Computed values

CdMgGe2P4 [I-4, no. 82] by r2SCAN+rVV10 → enthalpy of formation -0.28 eV per atom
YMg5SiH [P4/nmm] by DFT (r2SCAN) → density 2.57 g/cm^3, cohesive energy per atom 2.70 eV per atom, density of states at the Fermi level 0.275 per eV per atom